DFT results

When Mg-site Rh in magnesium oxide (#225) (net spin moment: 1 μB for charge 0, 2 μB for charge -1) is calculated with HISS (remark: the carrier changes its orbital on the way; from an extrapolated curve; such barriers missed their lab check, and real ones can be far lower), the classical barrier for hole capture at charge state -1 (configuration-coordinate diagram) is 1.81 eV.
When an O atom (bonded to 2 Ga and 1 Zn; 2.70 Å from the defect) at interstitial H (charge -1; as a hydroxyl; nearest metals Zn at 2.4 Å, Ga at 2.4 Å, Ga at 2.4 Å, Ga at 2.5 Å and Ga at 2.7 Å) in In-Ga-Zn oxide (amorphous, 1:4:1 metal atomic ratio) is calculated with LAK on r2SCAN geometries (remark: such values missed their lab check; a learned potential made the glass; metals trap two of the electrons, and in HSE06 such forms are almost never as stable as charge +1; includes a lasting rearrangement of the glass), the ¹⁷O quadrupole coupling constant (C_Q) is 5.02 MHz.
We ran LAK on r2SCAN geometries on an O atom (bonded to 2 In and 1 Ga; 1.76 Å from the defect) at interstitial H (charge -1; as a hydroxyl; nearest metals Zn at 2.6 Å, In at 2.9 Å, In at 2.9 Å, Ga at 3.0 Å and In at 3.1 Å) in In-Ga-Zn oxide (amorphous, 3:1:1 metal atomic ratio) (remark: such values missed their lab check; a learned potential made the glass; it may ionize in a larger cell; metals trap two of the electrons, and in HSE06 such forms are almost never as stable as charge +1) and found that its ¹⁷O quadrupole coupling constant (C_Q) is 3.05 MHz.
When a Ru interstitial in alpha-aluminum oxide (charge +3, spin 1/2, about C1 symmetry, nucleus: O with 4 Al at 1.88 to 2.17 Å and 1 Ru at 2.05 Å, 2.05 Å from the atom with the most spin) is calculated with DD-PBE0 on HSE06 geometries, the isotropic ¹⁷O HFCC is -0.55 MHz, the ¹⁷O anisotropic HFCC A$_{aniso}$ (A∥ = A$_{iso}$ + 2A_aniso) is -4.59 MHz, the oxygen-17 quadrupole coupling constant (QCC) is -3.06 MHz and the N↑ − N↓ in the atom's Voronoi cell is 0.028 electrons.